Q: What does rev-vdW-DF2//r2SCAN+rVV10 give for the reaction RuO4 → RuO3* + O* at a full inhibitor layer of benzotriazole (bound by benzotriazole → C6H5N3*; 1.9 per nm²), less one molecule per cell, on bare Ru(0001) surface (slab cell with a surface area of 1.57 nm²) (remark: not checked against measurements; from a constrained structure, not a true saddle)?
A: The apparent barrier (transition state vs. separated reactants) is -4.48 eV and the change in transition-state energy on inhibition, inhibited minus uninhibited, most favourable site on each surface is 0.06 eV.

Q: What does ωB97M-V//ωB97X-D3(BJ) give for the gas-phase dissociation SO2Cl⁻ → SOCl + O⁻ (remark: not checked against measurements)?
A: The 0 K dissociation energy is 6.28 eV.